At the DFT-r2SCAN level, orthorhombic BaSi6 (Cmcm, no. 63) shows a R(450 nm) of 52 %, a R(550 nm) of 44 %, a R(633 nm) of 40 % and a R(650 nm) of 40 %.